{"compound": "Al32O45", "space_group": "R32", "method": "r2SCAN", "formation enthalpy [eV per atom]": -3.18}
{"compound": "Mn3Fe2Ge2Si", "space_group": "Cmcm", "method": "r2SCAN", "formation enthalpy [eV per atom]": -0.21}
{"compound": "Bi3InTe6", "space_group": "R3m", "method": "r²SCAN+rVV10", "formation enthalpy [eV per atom]": -0.29}
{"compound": "Rb2Ba2Te3", "space_group": "P213", "method": "r²SCAN+rVV10", "formation enthalpy [eV per atom]": -1.69}
{"compound": "Li3Mg2TaO6", "space_group": "C2/m", "method": "r2SCAN", "formation enthalpy [eV per atom]": -2.78}
{"compound": "Cu2ZnGe5P8", "space_group": "C2", "method": "r2SCAN", "formation enthalpy [eV per atom]": -0.17}
{"compound": "GaAlP2", "space_group": "R3m", "method": "r2SCAN", "formation enthalpy [eV per atom]": -0.63}
{"compound": "Ti2TaP6SeO24", "space_group": "R3", "method": "r²SCANh", "formation enthalpy [eV per atom]": -2.43}
{"compound": "Li4Zn2InSbS8", "space_group": "C2", "method": "r²SCAN+rVV10", "formation enthalpy [eV per atom]": -0.98}
{"compound": "BaSc2Zr2Sb2S", "space_group": "I4/mmm", "method": "r2SCAN", "formation enthalpy [eV per atom]": -1.17}
{"compound": "defect chalcopyrite CdAl2Te4", "method": "r²SCAN+rVV10", "formation enthalpy [eV per atom]": -0.55}
{"compound": "In3Ga27Rh2O48", "space_group": "P1", "method": "r²SCANh", "formation enthalpy [eV per atom]": -1.98}
{"compound": "orthorhombic ZnSiN2", "space_group": "Pna21", "method": "r²SCAN+rVV10", "formation enthalpy [eV per atom]": -1.02}
{"compound": "Pd4InBi7", "space_group": "P-43m", "method": "r2SCAN", "formation enthalpy [eV per atom]": -0.22}
{"compound": "LiAgCu2HfTe2S2", "space_group": "Cmm2", "method": "r2SCAN", "formation enthalpy [eV per atom]": -0.74}
{"compound": "Zn2InGaAl2Sn2N8", "space_group": "Pc", "method": "r²SCAN+rVV10", "formation enthalpy [eV per atom]": -0.59}
{"compound": "Ba3Nd2Ag2O5Te2", "space_group": "Cmc2_1", "method": "r2SCAN", "formation enthalpy [eV per atom]": -2.42}
{"compound": "scheelite-type CaMoO4", "lab value": "formation enthalpy -1546.8 kJ/mol (298 K)", "method": "r2SCAN", "formation enthalpy [eV per atom]": -2.75}
{"compound": "Al3TiN4", "space_group": "Pmn2_1", "method": "r²SCANh", "formation enthalpy [eV per atom]": -1.52}
{"compound": "Tl2CaS4", "space_group": "R-3m", "method": "HSE06+D3", "formation enthalpy [eV per atom]": -0.79}
{"compound": "Pb3Nb4O13", "space_group": "R3m", "method": "r2SCAN", "formation enthalpy [eV per atom]": -2.48}
{"compound": "SmAgS2", "space_group": "Pnma", "method": "r2SCAN", "formation enthalpy [eV per atom]": -1.55}
{"compound": "BaHfAu2Ga2", "space_group": "P-6m2", "method": "r²SCAN+rVV10", "formation enthalpy [eV per atom]": -0.67}
{"compound": "SrLaFeMoO6", "space_group": "P2_1/c", "method": "r2SCAN", "formation enthalpy [eV per atom]": -2.70}